- Si(111) with every top Si atom bearing a single H, etch step (*Si)GeBr3 → *SiBr + GeBr2(g) (GeBr2 leaving), 1.15 nm^2 surface supercell: transition-state theory on HSE06-D3(BJ)//r2SCAN+rVV10 with a ωB97M-V cluster correction (remark: r2SCAN+rVV10 missed its lab check on barriers) log10 of the rate constant of crossing the barrier in s⁻¹ (25 °C) -7.1, log10 of the rate constant of crossing the barrier in s⁻¹ (250 °C) 1.5, log10 of the rate constant of crossing the barrier in s⁻¹ (600 °C) 6.0
- a-SiO₂ surface with an areal OH density of 4.1 × 10¹⁴ cm⁻², reaction O-H* + SiMe3(NHSiMe3) → O-SiMe2(NHSiMe3)* + CH4 (first ligand exchange), slab area 1.45 nm² per cell: transition-state theory on HSE06-D3(BJ)//r2SCAN+rVV10 (remark: r2SCAN+rVV10 missed its lab check on barriers; one patch of a glass that a learned potential made) log10 of the rate constant of crossing the barrier in s⁻¹ (from the adsorbed state, 100 °C) -7.1, log10 of the rate constant of crossing the barrier in s⁻¹ (from the adsorbed state, 200 °C) -2.7, log10 of the rate constant of crossing the barrier in s⁻¹ (from the adsorbed state, 300 °C) 0.1, log10 of the rate constant of crossing the barrier in s⁻¹ (from the adsorbed state, 400 °C) 2.2